First-principles data

We ran LDA on Ag2C3CuN3S2Se in Cm, No. 8 and found that its calculated electronic band gap is 1.82 eV.
When ZnTlAsSe in R3m is calculated with r2SCAN-L, the electronic DOS in a window of about ±0.2 eV centered on the Fermi energy is 0.036 states/eV per atom.
We ran GGA-PBEsol on Hf2NbSn in P4/mmm, No. 123 and found that its formation energy per atom is -0.30 eV/atom.
We ran optB88-vdW on Ba4PdP in P2/m and found that its electronic DOS in a window of about ±0.4 eV centered on the Fermi energy is 0.772 states/eV per atom.
When O4Pb3 in Pbam, No. 55 (+3% uniaxial strain parallel to [010]) is calculated with PET-OMat-S (machine-learned potential), the total energy per atom referenced to zero strain is 3.009 meV atom⁻¹ and the axial stress under uniaxial loading (tensile positive) is 1.752 GPa.
We ran GGA-PBEsol on C4HfSiTi2 in P3m1, No. 156 and found that its K0 is 172 GPa.
We ran GGA-PBEsol on CsCuK4O2S in P4/mmm, No. 123 and found that its V/N is 27.6 Å³ per atom.
We ran r²SCAN on GePb6Sn5 in P3m1, No. 156 and found that its formation energy per atom is 0.17 eV/atom.
We ran HSE06 on AgMo6Rh in Pm-3, No. 200 and found that its V/N is 15.3 Å³ per atom.
We ran r²SCAN on Cd2Mg3Te6Zn in P3m1, No. 156 and found that its calculated electronic band gap is 1.55 eV.
We ran GGA-PBEsol on C4Ta2TiV in Pmm2, No. 25 (remark: without LO-TO splitting) and found that its highest optical phonon frequency at Γ is 703 1/cm.
We ran optB88-vdW on AuPt5 in P2/m, No. 10 and found that its electronic DOS in a window of about ±0.4 eV centered on the Fermi energy is 1.303 states/eV per atom.